First-principles data

adsorbate-free β-Ga<sub>2</sub>O<sub>3</sub>(010), B atom (in B2H5; bonded to 3 H and B, and to O of the surface) of reacted B2H6 (split into B2H5 (on O) and H (on Ga)), coverage 0.73 per nm² / r2SCAN+rVV10 (remark: the surface is metastable, as it has a lower form; other products may be lower) / shortest bond length B-H: 1.19 Å / longest bond length B-H: 1.38 Å / bond length B-B: 1.75 Å / bond length B-O (to the surface): 1.39 Å / height above the adsorbate-free surface's top heavy atom: 2.1 Å